Calculated properties

At the HSE06 level, a Ge atom (bonded to 2 Si at 2.41 Å and 1 Ge at 2.47 Å; 0.0 Å from the defect's centre; 0.9 Å into the Si0.5Ge0.5 from the interface) at a Ge dangling bond (backed by two Si and one Ge) (charge 0; spin moment 1 μB; 0.9 Å into the Si0.5Ge0.5 from the interface) in a stack of SiO2 on relaxed Si0.5Ge0.5(001) (remark: one small model of the interface; the alloy is an ordered stand-in) shows an intrinsic-atomic-orbital (IAO) charge of Ge (ground state) of -0.11 e.